First-principles data

r²SCAN on r²SCAN+rVV10 geometries gives the reaction Ti-O + NH3 → Ti-NH2 + H-O of one molecule with one Ti-O bond in glassy SrTiO₃ (for one 1.77 Å Ti–O bond chosen for a low-energy transition state, attacked Ti bonded to 5 O, leaving O bonded to 1 Ti and 3 Sr at 91°, 100° and 147° to that bond) (remark: barely checked against measurements; a learned potential made the glass; other bonds change too; probably about 0.2 eV too low, to judge by coupled cluster on molecules; the search is unsure in glasses with a metal; the attacked bond doesn't fully break) a transition-state energy (relative to the free gas and the empty glass) of 0.79 eV.

PBE0-D3(BJ) on r²SCAN+rVV10 geometries gives the reaction Ge-Ge + HCl → Ge-Cl + H-Ge of one molecule with one Ge-Ge bond in glassy GeSe (averaged over 3 representative bonds) (remark: barely checked against measurements; a learned potential made the glass; probably about 0.2 eV too low, to judge by coupled cluster on molecules; many such bonds gave no path; at some sites a higher saddle may lie on the way) a transition-state energy (relative to the free gas and the empty glass) of 1.77 eV and an activation barrier (from the molecule's lowest state beside the bond) of 1.59 eV.

r²SCAN on r²SCAN+rVV10 geometries gives the reaction Sn-O + NH3 → Sn-NH2 + H-O of one molecule with one Sn-O bond in glassy SnO₂ (for cleavage of one 2.05 Å bond selected for a low transition-state energy, where the attacked Sn has 5 O neighbors and the departing O has 3 Sn neighbors, with angles of 106° and 126° to the bond at that O) (remark: barely checked against measurements; a learned potential made the glass; other bonds change too; probably about 0.2 eV too low, to judge by coupled cluster on molecules; the search is unsure in glasses with a metal; the attacked bond doesn't fully break) a transition-state energy (relative to the free gas and the empty glass) of 0.46 eV.

rev-vdW-DF2 on r²SCAN+rVV10 geometries gives the reaction Al-O + NH3 → Al-NH2 + H-O of one molecule with one Al-O bond in amorphous Al3O3N (at one 1.77 Å bond picked as typical, with the attacked Al bonded to 3 O and 1 N, and the leaving O to 3 Al at angles of 112° and 114° to the bond) (remark: barely checked against measurements; a learned potential made the glass; other bonds change too; probably about 0.2 eV too low, to judge by coupled cluster on molecules; the search is unsure in glasses with a metal; the attacked bond doesn't fully break; a higher saddle may lie on the way) a transition-state energy (relative to the free gas and the empty glass) of 3.37 eV.

PBE0-D3(BJ) on r²SCAN+rVV10 geometries gives the reaction Si-CH3 + H2S → Si-SH + CH4 of one molecule with one Si-CH3 bond in porous organosilicate glass (SiCOH) with a CH3:Si ratio of 2:3 (Si₂₇C₁₈O₄₅H₅₄ model) (lowest among the bonds of this kind examined) (remark: barely checked against measurements; the glass is a bond-switching model; probably about 0.2 eV too low, to judge by coupled cluster on molecules) a transition-state energy (relative to the free gas and the empty glass) of 2.10 eV.

r²SCAN on r²SCAN+rVV10 geometries predicts that the reaction Si-O + H2 → Si-H + H-O of one molecule with one Si-O bond in amorphous Hf2Si2O5N2 (at one 1.61 Å bond picked for a low transition state, with the attacked Si bonded to 3 O and 1 N, and the leaving O to 1 Si and 1 Hf at an angle of 97° to the bond) (remark: barely checked against measurements; a learned potential made the glass; other bonds change too; probably about 0.2 eV too low, to judge by coupled cluster on molecules; the search is unsure in glasses with a metal; the attacked bond doesn't fully break; a higher saddle may lie on the way) has a transition-state energy (relative to the free gas and the empty glass) of 1.43 eV.

PBE0-D3(BJ) on r²SCAN+rVV10 geometries gives the reaction Si-N + HCl → Si-Cl + H-N of one molecule with one Si-N bond in hydrogenated amorphous silicon carbonitride (SiCN:H) with 21% H (modelled as Si46N32C26H28) (mean over 2 typical bonds) (remark: barely checked against measurements; the glass is a bond-switching model; this glass's gap and easiest reactions may be those of defects; probably about 0.2 eV too low, to judge by coupled cluster on molecules; many such bonds gave no path; the molecule may have easier ways to react; at some sites the attacked bond doesn't fully break) a transition-state energy (relative to the free gas and the empty glass) of 0.73 eV and an activation barrier (from the molecule's lowest state beside the bond) of 0.63 eV.

RPBE//r²SCAN+rVV10 predicts that the reaction AsH2C(CH3)3(g) → AsHC(CH3)3* + H* (dissociative adsorption) at the two atoms of one dimer (bare As and bare As) on clean β2(2×4) reconstruction of InAs(001) (first-layer dimer, supercell area 2.96 nm²) (remark: r2SCAN+rVV10 missed its lab check on barriers) has a transition-state energy (relative to the separated reactants) of 1.29 eV and a reverse barrier (from an intermediate) of 1.20 eV.

r²SCAN on r²SCAN+rVV10 geometries gives the reaction Si-O + HCl → Si-Cl + H-O of one molecule with one Si-O bond in BPSG with an atomic ratio B:P:Si = 3:2:14 (modeled as Si₂₈B₆P₄O₇₅) (for one 1.61 Å Si–O bond chosen for its low-energy transition state, attacked Si coordinated by 4 O, leaving O by 2 Si, Si–O–Si angle 140°) (remark: barely checked against measurements; the glass is a bond-switching model; probably about 0.2 eV too low, to judge by coupled cluster on molecules; the highest of 2 saddles; the attacked bond doesn't fully break) a transition-state energy (relative to the free gas and the empty glass) of 1.29 eV and an activation barrier (from the molecule's lowest state beside the bond) of 0.99 eV.

HSE06-D3(BJ)//r²SCAN+rVV10 with a CCSD(T) cluster correction gives the etch step (*O)SiF3 + HF(g) + NH3(g) → *OH + NH3(g) + SiF4(g) (HF breaking the last Si-O back bond, with NH3 as the proton's relay; once the site has reacted with 2 HF) on α-quartz SiO2(10-10) with 7.6 vicinal silanols per nm² (1.31 nm² cell) (remark: r2SCAN+rVV10 missed its lab check on barriers; a higher saddle may lie on the way) a transition-state energy (relative to the separated reactants) of -0.02 eV and a reverse barrier (from the adsorbed products) of 0.99 eV.

r²SCAN+rVV10 predicts that the reaction Nb-O + H2S → Nb-SH + H-O of one molecule with one Nb-O bond in glassy Nb₂O₅ (a single typical 1.94 Å bond between the attacked Nb (bound to 7 O) and the leaving O (bound to 2 Nb, bond angle 166°)) (remark: barely checked against measurements; a learned potential made the glass; other bonds change too; probably about 0.2 eV too low, to judge by coupled cluster on molecules; the search is unsure in glasses with a metal; the attacked bond doesn't fully break) has a transition-state energy (relative to the free gas and the empty glass) of 0.72 eV and an activation barrier (from the molecule's lowest state beside the bond) of 0.32 eV.

r²SCAN+rVV10 predicts that the reaction Ta-O + CH3OH → Ta-OCH3 + H-O of one molecule with one Ta-O bond in glassy Ta₂O₅ (for one 1.9 Å Ta–O bond chosen for its low-energy transition state, attacked Ta coordinated by 6 O, leaving O by 2 Ta, Ta–O–Ta angle 130°) (remark: barely checked against measurements; a learned potential made the glass; other bonds change too; probably about 0.2 eV too low, to judge by coupled cluster on molecules; the search is unsure in glasses with a metal; the attacked bond doesn't fully break) has a transition-state energy (relative to the free gas and the empty glass) of 0.03 eV and an activation barrier (from the molecule's lowest state beside the bond) of 0.38 eV.

r²SCAN on r²SCAN+rVV10 geometries gives the reaction Al-O + H2 → Al-H + H-O of one molecule with one Al-O bond in glassy Al₂SiO₅ (for cleavage of one 1.92 Å bond selected for a low transition-state energy, where the attacked Al has 5 O neighbors and the departing O has 3 Al neighbors, with angles of 124° and 127° to the bond at that O) (remark: barely checked against measurements; a learned potential made the glass; probably about 0.2 eV too low, to judge by coupled cluster on molecules; the search is unsure in glasses with a metal) a transition-state energy (relative to the free gas and the empty glass) of 0.74 eV and an activation barrier (from the molecule's lowest state beside the bond) of 0.83 eV.

PBE0-D3(BJ) on r²SCAN+rVV10 geometries predicts that the reaction Si-CH3 + H2S → Si-SH + CH4 of one molecule with one Si-CH3 bond in organosilicate glass (SiCOH) with CH3/Si = 1 (Si₂₂C₂₂O₃₃H₆₆ model) (a single 1.85 Å bond, picked for its low product energy, between the attacked Si (bound to 2 O, 2 C) and the leaving C (bound to 3 H, 1 Si, angles to the bond 111°, 111°, 112°)) (remark: barely checked against measurements; the glass is a bond-switching model; probably about 0.2 eV too low, to judge by coupled cluster on molecules) has a transition-state energy (relative to the free gas and the empty glass) of 2.08 eV and an activation barrier (from the molecule's lowest state beside the bond) of 2.32 eV.